First-principles data

With r2SCAN+SOC, we obtain for the point defect Na_W in epsilon-ditungsten carbide (1 in 18) a substitution energy of 1.46 eV. With DFT-r2SCAN, we obtain for the point defect Hf_Sc in tetragonal yttrium scandium arsenide (Y4ScAs5) (I4/m, No. 87) (1 in 4) a substitution energy of 0.68 eV. Calculations on the point defect Cd_In (site 1 of 3) in orthorhombic Sr5In3 intermetallic (Fmmm, No. 69) (1 in 12) with DFT-PBEsol yield a substitution energy of 0.47 eV. Calculations on the point defect Sb_Os in monoclinic cesium potassium osmium oxide (Cs2K2OsO4) (C2/m, No. 12) (1 in 4) with PET-OMat-S (machine-learned potential) yield a substitution energy of 0.10 eV.